Calculated properties

1. polar orthorhombic (Pca21) Hf₀.₅Zr₀.₅O₂ with La on 6.25% of the cation sites and compensating vacancies on 1.56% of the O sites, (001) film, -3% biaxial strain, one Hf₁₅Zr₁₅La₂O₆₃ SQS, lowest-barrier unconstrained switching path found, 32 f.u.: GGA-PBEsol (remark: not checked against measurements; the path passes a structure below both polar states) switching barrier 23.7 meV per formula unit
2. AlN (wurtzite), Ca content 4.17% and Si content 4.17% of cation sites, 0 GPa, one Al₄₄Ca₂Si₂N₄₈ quasirandom supercell, spatially uniform +P to −P switching through P6_3/mmc: DFT-LDA (remark: not checked against measurements) switching barrier 208.9 meV per formula unit, energy of the reversed state relative to the start, with the dopants left in place 2.6 meV per formula unit, spontaneous polarization (half the charge switched along c) 134.6 μC/cm²
3. polar orthorhombic (space group No. 29) Hf₀.₅Zr₀.₅O₂ with Ge on 3.12% of cation sites and uncompensated V_O on 1.56% of the O sublattice, all stresses relaxed to zero, one SQS model Zr₁₆Hf₁₅GeO₆₃, homogeneous (not domain-wall) switching with polar and spacer layers swapped: r2SCAN+rVV10 (remark: not checked against measurements; another path to the same state is lower) switching barrier 101.0 meV per formula unit
4. o-HfO₂ (Pca2₁, polar), biaxial strain +1% in the (001) film plane, domain-wall-free polarization switching through the t-phase: DFT-LDA (remark: not checked against measurements) switching barrier 84.5 meV per formula unit, spontaneous polarization (half the charge switched along c) 53.9 μC/cm²